Calculated properties

formula	space group	observed	theory	remark	formation enthalpy [eV per atom]
Co3Cu3Sb2	P4mm	-	DFT-PBEsol	-	0.12
tetragonal intermetallic SrAl4	#139	-	SevenNet-0 (machine-learned potential)	-	-0.24
MgHfTa2O8	P2	-	DFT-PBE	-	-3.06
trigonal InGa7Te3Se5	#156	-	PET-MAD-S 1.6+D3(BJ) (machine-learned potential)	-	-0.57
Mg3Ti2O7	Cmc21	-	MACE-MPA-0 (machine-learned potential)	-	-2.99
monoclinic TaSi5Ge6	#5	-	PET-OMAD-S (machine-learned potential)	-	0.27
orthorhombic thallium zinc vanadium fluoride Tl2ZnVF7	#46	-	PBE+U	-	-2.65
trigonal LaAlO3 (lanthanum aluminum oxide)	#156	La2Al2O6 (R-3c): formation enthalpy -3588 kJ/mol (298 K)	DFT (LDA)	doubtful: it includes the strain energy of another functional's geometry	-3.05
hexagonal Tl2Zn3N2Te	#191	-	MACE-MPA-0 (machine-learned potential)	-	0.12
tetragonal Hg5S4Te	#119	-	DFT-PBEsol	-	-0.15
trigonal copper scandium aluminum oxide Cu2ScAlO4	#164	-	DFT-PBE	-	-2.16
Li2PbSi	P63/mmc	-	DFT-PBEsol	-	0.08
orthorhombic zirconium tungsten nitride ZrW2N3	#71	-	WC	-	-0.88
ThCr2Si2-type LaNi2As2	-	-	MACE-MPA-0 (machine-learned potential)	-	-0.84
TlGa3AlP5	R3m	-	SCAN	doubtful: it includes the strain energy of another functional's geometry	-0.35
monoclinic TiPt3SSe7	#6	-	DFT (LDA)	doubtful: it includes the strain energy of another functional's geometry	-0.54